Calculated properties

According to rev-vdW-DF2, the band of the bend of SiH bonded to three Si (8 modes per cell) at the reacting site after the step Si-H* + Hf(MeCp)2Me(OMe) → Si-Hf(MeCp)2(OMe)* + CH4 on Si(100)-(2×1), with one H on each dimer atom (1.2 nm² cell) (remark: not checked against measurements; the product may have lower forms) has an infrared intensity per cell for polarization perpendicular to the surface of 1.3 km/mol.

According to G0W0@ωB97X-D3(BJ)//ωB97X-D3(BJ), gaseous AlF3(SMe2) (name: (dimethyl sulfide)trifluoroaluminium) has a BE of occupied level 1 (levels counted from the highest, degeneracies grouped) of 11.4 eV.

At the ωB97M-V//ωB97X-D3(BJ) level, the initial complex formed between RhCl3F3 and HCl in the gas phase before protolytic cleavage to RhCl4F2 and HF (quartet spin state) (remark: not checked against measurements; a ground state's spin is unsure; a species has a lower, rearranged form) shows a 298 K enthalpy referenced to the isolated reactants of -80.3 kJ/mol.

At the PBEsol on HSE06 geometries level, a vacancy of O next to a vacancy of Y in cubic Y2O3 (space group Ia-3) (charge -2, spin 1/2, on the Y site with 6 O at a mean 2.28 Å, about C1 symmetry, nucleus: O with 4 Y at 2.22 to 2.34 Å, 4.29 Å from the atom with the most spin) shows a ¹⁷O hyperfine coupling (A$_{xx}$ + A$_{yy}$ + A$_{zz}$)/3 of -10.9 MHz, an anisotropic ¹⁷O hyperfine coupling constant b (A∥ = a + 2b) of -2.23 MHz and a Voronoi atomic spin population ρ of 0.046 electrons.

At the binary-encounter-Bethe (BEB) theory on G0W0 levels//ωB97X-D3(BJ) level, gaseous WO2H (name: hydridodioxotungsten) (remark: not checked against measurements) shows a Maxwellian-averaged ionization rate coefficient at an electron temperature of 2 eV of 1.6e-16 m³/s, a Maxwellian-averaged ionization rate coefficient at an electron temperature of 3 eV of 1.4e-15 m³/s, a Maxwellian-averaged ionization rate coefficient at an electron temperature of 5 eV of 1e-14 m³/s and a Maxwellian-averaged ionization rate coefficient at an electron temperature of 10 eV of 5.5e-14 m³/s.

At the RPBE on r2SCAN+rVV10 geometries level, the short-circuited Pt/BaTiO$_{3}$/Pt heterostructure (tetragonal P4mm film, all layers (001)-oriented) (17 cation planes, terminated by BaO, fcc Pt lattice-matched to the film, abrupt interfaces, single-domain polarization, all outermost cations at the top interface substituted by Pb, downward polarization (away from the top)) (remark: the same calculation in HSE06 missed its lab check) shows an n-type Schottky barrier with polarisation pointing away from the interface of 0.72 eV, a Φ$_{n}$ (P pointing toward the interface) of 0.98 eV, a φ$_{Bp}$ at the interface where P points from the electrode into the film of 1.20 eV and a Schottky barrier for holes Φ$_{Bp}$ (P toward the contact) of 0.94 eV.

At the RPBE + harmonic transition-state theory on rescaled rev-vdW-DF2 geometries and vibrations level, O migration at Ti(0001) (toward the bulk) (1.9 × 10¹⁴ O atoms/cm², from the preferred adsorption site to the preferred site up to 2.15 Å below the surface) (remark: the same calculation in rev-vdW-DF2 missed its lab check; magnetic, but relaxed without spin) shows a common logarithm of the first-order rate constant (s⁻¹) at 200 °C of -6.6, a common logarithm of the first-order rate constant (s⁻¹) at 300 °C of -3.2 and a common logarithm of the first-order rate constant (s⁻¹) at 400 °C of -0.7.

According to TASK on r2SCAN+rVV10 geometries, a shorted capacitor of polar (Pca21) ZrO2 (001) between W(110) electrodes (8 cation planes thick, bcc W strained to fit the film, abrupt single-domain model, polarization counted from cubic fluorite, with 1 O removed for each outermost cation at its top interface, at the top electrode) (remark: the same calculation in r2SCAN+rVV10 missed its lab check; includes any change in the interface's bonding) has a change in electron barrier height on polarisation reversal (pointing away from the electrode minus towards it) of 0.97 eV.

According to LAK on r2SCAN geometries, a Ga atom (bonded to 4 O at 1.81 to 1.88 Å) in amorphous multicomponent oxide with In, Ga and Zn cations in a mole ratio of 5:1:6 (quenched, defect-free, sample ID 6) (remark: such values missed their lab check; a learned potential made the glass) has a ⁷¹Ga quadrupolar coupling constant C_Q of 10.7 MHz.

At the harmonic transition-state theory on rev-vdW-DF2 level, the reaction Ni(EtCp)2* → Ni(EtCp)* + (EtCp)* on Al/Ni-terminated NiAl(110) precovered with 2.4 (EtCp) per nm² (A = 1.64 nm²) (remark: this method missed its lab check on clean surfaces' barriers; the layer rearranges into a higher form than its reference, and a lower one may exist; the search may have missed a lower arrangement of the layer; DFT didn't follow the whole path; the saddle is mainly another motion than the bond's breaking; may be too fast, as any rise to the separated fragments isn't counted) shows a log10 of the rate constant of the forward reaction in s⁻¹ at 200 °C of -12.4, a log10 of the rate constant of the forward reaction in s⁻¹ at 300 °C of -8.2, a log10 of the rate constant of the forward reaction in s⁻¹ at 400 °C of -5.3 and a log₁₀ of the reaction probability per gas-surface collision at 300 °C, without blocking by the layer of -19.9.

At the binary-encounter-Bethe (BEB) theory on G0W0 levels//ωB97X-D3(BJ) level, gaseous AlCl2(NMe2) (name: dichloro(dimethylamido)aluminium) (remark: not checked against measurements) shows a Maxwellian-averaged ionization rate coefficient at an electron temperature of 2 eV of 3.7e-16 m³/s, a Maxwellian-averaged ionization rate coefficient at an electron temperature of 3 eV of 3.2e-15 m³/s, a Maxwellian-averaged ionization rate coefficient at an electron temperature of 5 eV of 2.3e-14 m³/s and a Maxwellian-averaged ionization rate coefficient at an electron temperature of 10 eV of 1.2e-13 m³/s.

According to HSE, a NH$_{2}$-treated Ga dangling bond (N3 back-bonded) near the Si$_{3}$N$_{4}$/Al$_{0.25}$Ga$_{0.75}$N interface on the polar faces (depth 0.6 Å in Al$_{0.25}$Ga$_{0.75}$N from interface 1 between metal-polar (0001) Al$_{0.25}$Ga$_{0.75}$N and Si$_{3}$N$_{4}$) (remark: one site in one model; the defect moves or rebonds away from this site; the site was built around H, so may be tight; a lower structure may be missing; the passivant also bonds to other atoms; its depth differs with its charge; not checked against measurements) has a NH$_{2}$ dissociation energy to the free NH$_{2}$ radical, Fermi level at the conduction-band edge of Al$_{0.25}$Ga$_{0.75}$N of 3.28 eV.

At the r²SCAN level, the cubic cadmium(II) selenide(111) surface (space group F$\bar{4}$3m) (Se atom 0.61 Å below the topmost atom on the Cd-terminated face of a relaxed 21.2 Å thick (1×1) slab, opposite face Se-terminated, cleaved between planes 2.65 Å apart) (remark: may depend on the slab's thickness) shows a vertical shift from the bulk lattice site (positive towards the vacuum) of 0.12 Å, a lateral atomic relaxation from the bulk-truncated position of 0.00 Å, a Bader effective charge Q of -0.77 e and a nearest Se–Cd separation of 2.575 Å.

At the r2SCAN with a full core hole level, an O atom (of a hydroxyl; neighbours In at 2.10 Å (which has 6 O), Zn at 2.11 Å (4 O), Zn at 2.43 Å (5 O); H at 0.968 Å; 0.97 Å from the defect) at interstitial H (charge +1; as a hydroxyl; nearest metals Zn at 2.5 Å, In at 2.6 Å, Zn at 2.6 Å, Zn at 2.6 Å and In at 3.0 Å) in amorphous oxide of In and Zn in the atomic ratio 1:2 (1 eV smearing, energy calibration from the experimental ZnO peak position) (remark: not checked against measurements; a learned potential made the glass; includes a lasting rearrangement of the glass) shows a cross section at the 1st of 3 maxima in the O K-edge NEXAFS spectrum of 1.51 Mb, a X-ray absorption cross-section σ at the 2nd of 3 O K-edge peaks of 0.79 Mb and an O K-edge XAS peak height (absolute cross section, 3rd of 3 peaks) of 0.61 Mb.

According to RPBE//rev-vdW-DF2, HCHO* dissociation to HCO* + H* on CH$_{2}$CHCH$_{2}$/Ir(111) with 2.9 CH$_{2}$CHCH$_{2}$ species/nm² (A = 1.03 nm²) (remark: not checked against measurements) has a reaction energy relative to isolated adsorbed species, without coadsorbate interactions of -0.55 eV.

At the HSE level, La on Hf's site next to La on Hf's site in HfSiO4 (space group I41/amd) (charge 0, spin 1, about C1 symmetry, nucleus: O with 1 Si at 1.65 Å and 2 Hf at 2.17 to 2.29 Å, 2.26 Å from the atom with the most spin) (remark: the defect's images may have set the spin's place) shows an oxygen-17 hyperfine interaction tensor eigenvalue closest to zero of 0.88 MHz, a principal component of A(¹⁷O) with the second-largest magnitude of 1.54 MHz, a ¹⁷O principal hyperfine coupling constant (largest in magnitude) of -79.6 MHz and a core-polarization contribution to the ¹⁷O isotropic hyperfine coupling constant of 22.7 MHz.

At the HSE06-D3(BJ)//r2SCAN+rVV10 level, the etch step *Ga + *NH2 + HF(g) → *Ga-F + NH3(g) (HF turning NH2 into NH3; once the site has reacted with 1 HF) on slab of GaN(10$\bar{1}$0) with one NH$_{2}$ adsorbed at each top-layer Ga site and one H at each top-layer N site (in-plane cell area of 0.99 nm²) (remark: not checked against measurements; a better way to the gas may need less) shows an energy required to desorb the volatile reaction product of 0.28 eV.

At the binary-encounter-Bethe (BEB) theory on G0W0 levels//ωB97X-D3(BJ) level, gaseous SiHEt (name: ethylhydridosilicon) (remark: not checked against measurements) shows an electron impact energy at maximum σ$_{ion}$ of 62 eV.

According to transition-state theory on r2SCAN+rVV10, the reaction S-S + NH3 → S-NH2 + H-S of one molecule with one S-S bond in GeS$_{2}$ with an amorphous structure (at a representative 2.02 Å bond whose attacked S binds 1 S and 1 Ge and whose leaving S binds 1 S and 1 Ge at 105° to the bond) (remark: not checked against measurements; a learned potential made the glass; may be several orders of magnitude too high; the highest of 2 saddles; no tunnelling or back reaction) has a common logarithm of the rate constant in s⁻¹ at T = 25 °C, given a molecule neighboring the bond of -31.5 and a lg r at 25 °C (reaction frequency r per bond in s⁻¹, gas uptake equilibrated at 1 bar) of -32.6.

According to DD-PBE0 on HSE06 geometries, Mg on Al's site next to Sc on Al's site in wurtzite AlN (space group P63mc) (charge 0, spin 1/2, about Cs symmetry, nucleus: Al with 4 N at 1.87 to 1.90 Å, 1.9 Å from the atom with the most spin) has an aluminum-27 nuclear quadrupole coupling eQV_zz/h of 5.44 MHz and a Voronoi atomic spin population ρ of -0.006 electrons.

At the PBE0-D3(BJ)/SMD//B3LYP-D4 level, the oxidation of the Si-Si bond in the silicon cluster model Si(OH)$_{3}$-SiH(SiH$_{3}$)$_{2}$ by H$_{2}$O$_{2}$ in aqueous solution (stepwise oxidative pathway, 1 M etchant, 3 added explicit waters) (remark: this method missed its lab check) shows a Gibbs free energy of activation ΔG‡ at 25 °C for the greatest climb from the reactants or any previously reached minimum of 88.0 kJ/mol and a common logarithm of the transition-state theory (TST) rate per bond per second in 1 molar etchant at 25 °C of -2.6.

According to r2SCAN+rVV10, Mn adatom on freestanding perfect graphene, biaxially stretched by 2% (at its final position after adsorption) has a Bader effective charge of Mn, positive for electron loss of 0.66 e and a minimum Mn–C separation of 2.50 Å.

According to PW6B95-D3(BJ)//ωB97X-D3(BJ), the reaction of WO(OH)F3 with H2O to form WO(OH)2F2 and HF in the gas phase (remark: the same calculation in ωB97M-V missed its lab check on transition metals' reaction enthalpies) has a molar reaction enthalpy Δ$_{r}$H at T = 298 K of 24.6 kJ/mol.

At the r2SCAN on HSE06 geometries level, a pair made of a hydrogen interstitial and scandium at the zirconium position (H$_{i}$–Sc$_{Zr}$) in monoclinic zirconium(IV) oxide (space group P2$_{1}$/c) (charge -1, spin 1/2, about C1 symmetry, nucleus: Zr with 7 O at 2.04 to 2.29 Å, 3.39 Å from the atom with the most spin) (remark: not checked against measurements; this charge is never the stable one) shows a ⁹¹Zr nuclear quadrupole coupling constant (NQCC) of -20.8 MHz.

According to r2SCAN molecular dynamics, the recoil ejection of HfCl4 from the surface of initially bare amorphous HfO$_{2}$, with O replaced by 2 Cl at 7.5 per nm² (outward normal recoil on the HfCl$_{4}$ moiety as a whole, bridging ligands shared with neighbours included, surface coordination 2 Hf-Cl/1 Cl-Hf, Hf 1.39 Å down from the highest atom, 1.19 nm² surface cell, 0 K, 5.693 eV, one trajectory) (remark: a learned potential made the glass) has a height gain of the HfCl$_{4}$ after 602.02 fs of 6.50 Å and a height gain of the HfCl$_{4}$ after 671.02 fs of 7.02 Å.

At the r²SCAN level, an O atom (bonded to 1 In and 3 Zn; 3.96 Å from the defect) at an O vacancy holding one H (charge -1; as H on metal; the missing O was bonded to 1 In and 3 Zn; nearest metals Zn at 1.9 Å, Zn at 2.0 Å, Zn at 2.1 Å, In at 2.6 Å and Zn at 3.1 Å) in amorphous oxide of In and Zn in the atomic ratio 1:5 (remark: not checked against measurements; a learned potential made the glass; metals trap two of the electrons, and in HSE06 such forms are almost never as stable as charge +1; without the cell's charged background, about 0.2 eV higher per unit of positive charge; with the core hole its sign may differ) shows an initial-state O 1s core-level shift (CLS) from the mean O binding energy in the defect-free film of -0.74 eV and a ΔE$_{B}$(O 1s, initial state) with respect to the same site in the defect-free cell of -0.03 eV.

According to r²SCAN, NaCl (space group Fm-3m) (in tension along [110], other stresses relaxed) has a ΔV/V$_{0}$ at 15% tensile strain of 8.1 %, a ΔV/V$_{0}$ at 17.5% tensile strain of 9.5 %, a ΔV/V$_{0}$ at 18.1% tensile strain of 10.0 %, a ΔV/V$_{0}$ at 18.8% tensile strain of 10.4 % and a ΔV/V$_{0}$ at 20% tensile strain of 11.3 %.

At the HSE06 on r2SCAN geometries level, BP (space group F-43m) doped with 6.7×10²⁰ cm⁻³ Mg occupying 1.56% of the B sublattice (periodic neutral impurities, r2SCAN lattice of the undoped host, spin-orbit coupling neglected) (remark: not checked against measurements; its carriers are neither clearly free nor bound; the valence band edge is ill-defined) shows a theoretical mean energy of the in-gap impurity band above the valence band maximum of 0.15 eV, a theoretical in-gap impurity band minimum (energy above the VBM) of -0.04 eV, a theoretical upper edge of the dopant-induced band in the gap with respect to the valence-band maximum of 0.32 eV, a fractional occupation of the impurity band in the band gap of 81 %, a Mg character of the in-gap impurity band of 4 % and a proportion of the impurity-induced gap states on the magnesium atom's nearest neighbours of 30 %.

At the r2SCAN-D4/SMD//B3LYP-D4 level, the aqueous oxidation of the Si-Sb bond of Si(OH)3-SbH2 (a cluster model of antimony-doped silicon) by HO2⁻ (stepwise oxidative pathway, 1 M etchant, 3 added explicit waters) (remark: this method missed its lab check; the change with temperature is unreliable) shows a common logarithm of the transition-state theory (TST) rate per bond per second in 1 molar etchant at 80 °C of 6.9.

According to RPBE, a phosphorus interstitial (P$_{i}$) in cubic nickel (space group Fm$\bar{3}$m) (FM, p_PH$_{3}$ = p_H$_{2}$ = 1 bar, compound phases excluded) (remark: not checked against measurements) has a log10 of the phosphorus solubility (atoms per host atom) at 100 °C of -15.3, a log10 of the phosphorus solubility (atoms per host atom) at 400 °C of -8.3 and a log10 of the phosphorus solubility (atoms per host atom) at 800 °C of -4.9.

At the RPBE + harmonic transition-state theory on rescaled rev-vdW-DF2 geometries and vibrations level, P in-diffusion at Si-terminated tetragonal MoSi$_{2}$(112) (1.2 × 10¹⁴ P atoms/cm², from the preferred adsorption site to the preferred site up to 2.15 Å below the surface) (remark: not checked against measurements; the saddle leads to a state with a displaced host atom) shows a common logarithm of the first-order rate constant (s⁻¹) at 200 °C of -34.4, a common logarithm of the first-order rate constant (s⁻¹) at 300 °C of -26.2 and a common logarithm of the first-order rate constant (s⁻¹) at 400 °C of -20.4.

At the TASK level, interstitial H near the interface of amorphous SiO2 on monolayer MoS2 (7.7 Å into the amorphous SiO2 from interface 2, bonded to 1 O at charge +1, bonded to 1 Si at charge -1) (remark: one site in one model; shallow levels aren't counted) shows a stable charge state with the Fermi level at the VBM of monolayer MoS$_{2}$ of 1 e and a thermodynamically stable charge state q at E$_{F}$ = E$_{c}$ of monolayer MoS$_{2}$ of -1 e.